DFT results

[r2SCAN+rVV10] H-terminated diamond(100)-(2×1) with one H per dimer atom, etch step (*C)2(*CH)CH + H(g) → (*C)2CH2 + *CH• (H• breaking the C-C dimer bond), A = 1.01 nm² per surface cell (remark: not checked against measurements): adsorption energy of the unreacted molecule (negative = exothermic) = -0.09 eV, reaction energy referenced to the separated reactants = -0.85 eV
[HSE06-D3(BJ)//r2SCAN+rVV10] Si(111) with one H on each top Si atom, etch step Cl2(g) → Cl (on a further Si) + Cl (on its neighbour Si), with the surface's Si-Si and Si-Si parted, and Si-H formed (the first reaction of Cl2 near the Si-Si back bond of (*Si)3SiH), A = 1.15 nm² per surface cell (remark: not checked against measurements): adsorption energy of the unreacted molecule (negative = exothermic) = -0.24 eV, reaction energy referenced to the separated reactants = -1.01 eV
[HSE06-D3(BJ)//r2SCAN+rVV10] otherwise H-covered 4H-SiC(0001) with bilayer steps, reaction H(g) + SiH2Cl* → SiH2* + HCl(g) (abstraction by a radical) at a surface C atom at a step's edge, a neighbouring C bears H, 2.62 nm² cell (remark: not checked against measurements): precursor-state adsorption energy before reaction (negative = bound) = -0.16 eV, ΔE_rxn from the separated reactants to the separated products = 0.09 eV, reaction energy excluding product desorption (separated reactants to adsorbed products) = -0.01 eV, energy of desorption of the gaseous product = 0.10 eV
[HSE06-D3(BJ)//r2SCAN+rVV10 with a ωB97M-V cluster correction] α-quartz SiO2(10-10) with 7.6 vicinal silanols per 100 Å², etch step (*O)2SiF2 + HF(g) → (*O)SiF3 + *OH (HF breaking the Si-O back bond, with a neighbouring group of the surface as the proton's relay; once the site has reacted with 1 HF), 1.31 nm² slab model (remark: not checked against measurements): adsorption energy of the pre-reaction complex (negative if exothermic) = -0.70 eV, ΔE_rxn from isolated reactants to product = -0.40 eV
[r2SCAN+rVV10] Ge(100)-(2×1), with one F on each dimer atom, etch step (*Ge)2(*GeF)GeF + MeOH(g) → (*Ge)2(*GeF)Ge(OCH3) + HF(g) (MeOH replacing F), 1.28 nm² cell (remark: not checked against measurements): adsorption energy of the pre-reaction complex (negative if exothermic) = -0.80 eV, ΔE (separated reactants → separated products) = -0.02 eV, final-state energy relative to the separated reactants (products still adsorbed) = -0.72 eV, desorption energy E_des of the volatile product = 0.70 eV
[rev-vdW-DF2//r2SCAN+rVV10] anatase TiO2(001) ALD starting surface with 4.7 terminal hydroxyls (OH) per nm², reaction OH* + AcOH → OAc* + H2O (surface group's replacement), lateral cell area of 1.28 nm² (remark: not checked against measurements): precursor-state adsorption energy before reaction (negative = bound) = -0.88 eV, ΔE_rxn from the separated reactants to the separated products = 0.05 eV, reaction energy from separated reactants to separated products, best site found = -0.07 eV, reaction energy excluding product desorption (separated reactants to adsorbed products) = -0.51 eV, energy of desorption of the gaseous product = 0.56 eV
[RPBE//r2SCAN+rVV10] hydroxylated bixbyite In2O3(111) with 3.4 bridging OH/nm², reaction O-H* + SnBr4 → O-SnBr3* + HBr (first ligand exchange), lateral cell area of 1.78 nm² (remark: not checked against measurements): precursor-state adsorption energy before reaction (negative = bound) = 0.06 eV, ΔE_rxn from the separated reactants to the separated products = 1.15 eV, reaction energy from separated reactants to separated products, best site found = 0.58 eV, reaction energy excluding product desorption (separated reactants to adsorbed products) = 1.04 eV, energy of desorption of the gaseous product = 0.10 eV
[rev-vdW-DF2//r2SCAN+rVV10] bare β-phase Ga2O3 (010) surface, reaction H2O → OH* + H* (dissociative adsorption), lateral cell area of 1.37 nm² (remark: not checked against measurements): precursor-state adsorption energy before reaction (negative = bound) = -1.53 eV, energy of reaction, from isolated reactants to product = -1.62 eV, reaction energy ΔE, separated reactants → product, at the most favorable site found = -2.35 eV
[rev-vdW-DF2//r2SCAN+rVV10] α-AlF3(01-12) at the pentacoordinated surface site, ligand transfer F* + SiBr4 → Br* + SiFBr3, which hands Br to a top Al atom (originally bonded to 5 F), A = 1.92 nm² per surface cell (remark: not checked against measurements): adsorption energy of the unreacted molecule (negative = exothermic) = -0.46 eV, E(adsorbed products) − E(separated reactants) = -0.19 eV
[HSE06-D3(BJ)//r2SCAN+rVV10] amorphous Ta2O5 with 4.7 OH per nm², reaction O-AlMe2* + H2O → O-AlMe(OH)* + CH4 (co-reactant's ligand exchange; following O-H* + AlMe3 → O-AlMe2* + CH4; the grafted Al is bonded to one O and one OH of the surface), 1.27 nm² cell (remark: not checked against measurements; one patch of a glass that a learned potential made): energy of adsorption of the unreacted species (exothermic taken as negative) = -0.86 eV, ΔE_rxn (separated reactants → separated products) = -1.32 eV, overall reaction energy at the most favourable site found (isolated reactants → isolated products) = -1.39 eV, energy change on going from infinitely separated reactants to surface-bound products, before any desorb = -1.50 eV, volatile by-product desorption energy = 0.18 eV
[r2SCAN+rVV10] H/GaN(0001), with the reaction site excluded from the H coverage, reaction GeH4(g) + NH2* → NH(GeH3)* + H2(g) (exchange with a surface group; the two bonds swap partners) at a surface Ga atom, H coverage of 3/4 monolayer, adjacent Ga-H group, surface supercell of 1.05 nm² (remark: not checked against measurements; the surface rearranged as it relaxed): precursor-state adsorption energy before reaction (negative = bound) = -0.62 eV, ΔE_rxn from the separated reactants to the separated products = -0.05 eV, reaction energy excluding product desorption (separated reactants to adsorbed products) = -0.29 eV, energy of desorption of the gaseous product = 0.24 eV
[ωB97M-V//r2SCAN+rVV10] otherwise clean InP(111)A-2×2, reaction H2(g) + Cl* → H* + HCl(g) (exchange with a surface group; the molecule's H atom bonds to the surface group's Cl atom, and the rest of the molecule stays on the surface) at a surface In atom, adjacent P-H group, surface supercell of 1.80 nm² (remark: not checked against measurements; that state lies past the path's highest saddle): precursor-state adsorption energy before reaction (negative = bound) = -0.12 eV
[rev-vdW-DF2//r2SCAN+rVV10] β-Si3N4(0001) with 6.0 × 10¹⁴ OH/cm² and 6.0 × 10¹⁴ NH/cm², etch step (*N)2(*NH)SiF + HCl(g) → (*N)(*NH)SiClF + *NH (HCl breaking the Si-N back bond (to *N)), 1.50 nm² slab model (remark: not checked against measurements; the surface is metastable, as it has a lower form): adsorption energy of the pre-reaction complex (negative if exothermic) = -0.34 eV
[rev-vdW-DF2//r2SCAN+rVV10] bare wurtzite ZnO(10-10), reaction N2H4 → NHNH2* + H* (dissociative adsorption), 1.34 nm² cell (remark: not checked against measurements): precursor-state adsorption energy before reaction (negative = bound) = -1.82 eV, energy of reaction, from isolated reactants to product = -1.55 eV
[RPBE//r2SCAN+rVV10] uncovered Re(0001) surface, etch step CHF3(g) → CHF2 (on 3 Re) + F (on 1 Re) (CHF3 breaking its C-F bond), A = 1.05 nm² per surface cell (remark: not checked against measurements): adsorption energy of the unreacted molecule (negative = exothermic) = 0.20 eV, reaction energy referenced to the separated reactants = 0.27 eV, energy change for the same dissociation on going from isolated reactants to the most stable product identified (whose bonding need not match the equation) = 0.21 eV
[HSE06-D3(BJ)//r2SCAN+rVV10] H-terminated InN(000-1), reaction Al(CH3)3(g) + H* → Al(CH3)2* + CH4(g) (exchange with a surface group; the molecule's C atom bonds to the surface group's H atom, and the rest of the molecule stays on the surface) at a surface N atom, H-covered to 0.75 monolayer, 1.30 nm² periodic surface cell (remark: not checked against measurements): precursor-state adsorption energy before reaction (negative = bound) = -2.62 eV, ΔE_rxn from the separated reactants to the separated products = -1.26 eV, reaction energy excluding product desorption (separated reactants to adsorbed products) = -1.50 eV, energy of desorption of the gaseous product = 0.24 eV
[r2SCAN+rVV10] hydroxylated rutile SnO2(110), with 4.7 terminal OH and 4.7 bridging OH per nm², reaction O-H* + SiH3(NiPr2) → O-SiH3* + HNiPr2 (first ligand exchange), 1.29 nm² cell (remark: not checked against measurements; sensitive to the slab's thickness): precursor-state adsorption energy before reaction (negative = bound) = -0.63 eV
[RPBE//r2SCAN+rVV10] hydroxylated bixbyite Y2O3(111) with 3.1 bridging OH/nm², reaction O-H* + TiCl4 → O-TiCl3* + HCl (first ligand exchange), lateral cell area of 1.94 nm² (remark: not checked against measurements): precursor-state adsorption energy before reaction (negative = bound) = -1.21 eV, reaction energy from separated reactants to separated products, best site found = -0.77 eV, reaction energy excluding product desorption (separated reactants to adsorbed products) = -0.56 eV
[r2SCAN+rVV10] (01-12) GaF3 at the fivefold site, ligand transfer F* + SiCl3(CH3) → Cl* + SiFCl2(CH3), which hands Cl to a top Ga atom (originally bonded to 5 F), A = 2.01 nm² per surface cell (remark: not checked against measurements): adsorption energy of the unreacted molecule (negative = exothermic) = -0.91 eV, E(adsorbed products) − E(separated reactants) = -1.48 eV
[r2SCAN+rVV10] otherwise clean GaAs(111)A-2×2, reaction H2(g) + Cl* → H* + HCl(g) (exchange with a surface group; the molecule's H atom bonds to the surface group's Cl atom, and the rest of the molecule stays on the surface) at a surface Ga atom, a neighbouring As bears H, 1.66 nm² cell (remark: not checked against measurements): precursor-state adsorption energy before reaction (negative = bound) = -0.08 eV, ΔE_rxn from the separated reactants to the separated products = 1.21 eV, reaction energy excluding product desorption (separated reactants to adsorbed products) = 0.83 eV, energy of desorption of the gaseous product = 0.37 eV
[r2SCAN+rVV10] hydroxylated monoclinic ZrO2 (001) with a bridging OH density of 7.5 nm⁻², reaction O-Zr(NMe2)3* + H2O → O-Zr(NMe2)2(OH)* + HNMe2 (co-reactant's ligand exchange; following O-H* + Zr(NMe2)4 → O-Zr(NMe2)3* + HNMe2; the grafted Zr is bonded to two O and one OH of the surface), lateral cell size 1.07 nm² (remark: not checked against measurements): energy of adsorption of the unreacted species (exothermic taken as negative) = -0.98 eV, ΔE_rxn (separated reactants → separated products) = -0.43 eV, overall reaction energy at the most favourable site found (isolated reactants → isolated products) = -0.97 eV, energy change on going from infinitely separated reactants to surface-bound products, before any desorb = -1.47 eV, volatile by-product desorption energy = 1.04 eV
[RPBE//r2SCAN+rVV10] LaF3(0001), ligand transfer F* + CF3COOH → CF3COO* + HF, which hands CF3COO to a top La atom (originally bonded to 9 F), 1.33 nm² cell (remark: not checked against measurements): adsorption energy of the unreacted molecule (negative = exothermic) = -0.03 eV, ΔE_rxn (separated reactants → separated products) = 0.45 eV, E(adsorbed products) − E(separated reactants) = 0.16 eV, ΔE_des of the gaseous product = 0.28 eV
[HSE06-D3(BJ)//r2SCAN+rVV10] AlN(0001), with three F for every four top Al atoms, etch step *AlF + HF(g) → *AlF-F + H (on 1 N) (HF splitting its H-F bond), at a site with one Al that starts bonded to F at 1.67, N at 1.91, N at 1.93 and N at 1.93 Å, 1.00 nm² cell (remark: not checked against measurements; the polar slab has an unscreened field): adsorption energy of the pre-reaction complex (negative if exothermic) = -1.39 eV, ΔE_rxn from isolated reactants to product = -0.91 eV
[HSE06-D3(BJ)//r2SCAN+rVV10] m-HfO2(-111) surface with mixed hydroxylation, 2.3 bridging and 2.3 terminal OH per nm², reaction O-Sn(NMe2)3* + H2O → O-Sn(NMe2)2(OH)* + HNMe2 (co-reactant's ligand exchange; following O-H* + Sn(NMe2)4 → O-Sn(NMe2)3* + HNMe2; the grafted Sn is bonded to two O of the surface), lateral cell area of 1.31 nm² (remark: not checked against measurements): precursor-state adsorption energy before reaction (negative = bound) = -1.27 eV, ΔE_rxn from the separated reactants to the separated products = -0.34 eV, reaction energy excluding product desorption (separated reactants to adsorbed products) = -0.80 eV, energy of desorption of the gaseous product = 0.46 eV